First-principles data

Within GGA-PBEsol, HfO$_{2}$ in Pmn2$_{1}$ ([100]–[010] shear strain: +2.25%) is found to have a m$_{e}$* of 1.08 m0.

Within GGA-PBEsol, Ag$_{2}$SiO$_{3}$ in P2$_{1}$2$_{1}$2$_{1}$ (+1.5% biaxial strain in (001), no Poisson relaxation) is found to have a m$_{e}$* of 0.59 m0.

Within vdW-DF3-opt2, HfSrBaS$_{4}$ in Cmmm (+1% biaxial strain in (001), no Poisson relaxation) (remark: doubtful) is found to have a m$_{e}$* of 0.26 m0.

Within r²SCAN, Na$_{3}$NO$_{3}$Se in R3c is found to have a V/N of 14.0 Å³/atom.

ordered In$_{0.75}$Ga$_{0.25}$Te$_{0.25}$S$_{0.75}$ in Pm (biaxial ε$_{∥}$ = -0.5%, (001) plane) was studied in vdW-DF-cx, where its computed E$_{gap}$ equals 1.05 eV.

Within GGA-PBEsol, Zn$_{3}$Ge in Immm is found to have a spectral reflectance at 589 nm of 83.38 %, a n at 589 nm of 2.373, a k (589 nm) of 6.764, a n at 193 nm of 0.302 and a k (193 nm) of 2.026.

Within rev-vdW-DF2, Al$_{2}$SeSCl$_{2}$ in Pm is found to have a G$_{VRH}$ of 13.97 GPa, a modulus of elasticity (Hill average) of 35.48 GPa, a median optical excitation energy of 7.113 eV and a Poisson's ratio ν$_{H}$ in the Hill approximation of 0.270.

Ga$_{2}$Co$_{4}$VMg in P4/mmm was studied in r²SCAN, where its V/N equals 11.9 Å³/atom.